DFT results

| Compound | Case | Functional | Remark | IR intensity increase ΔI per cell, as one line of the same peak height [km/mol] |
|---|---|---|---|---|
| α-cristobalite SiO2(101) with 4.9 single silanols per nm² | gain peak (mostly the O-H stretch of hydrogen-bonded OH bonded to Si; the lower in wavenumber of 2 such) in the infrared difference spectrum (after less before, reacting groups only, field normal to the surface, 20 cm-1 line width) of the step O-H* + SiMe3(OEt) → O-SiMe2(OEt)* + CH4, 1.6 nm² cell | r²SCAN+rVV10 | not checked against measurements; the product may have lower forms | 180 |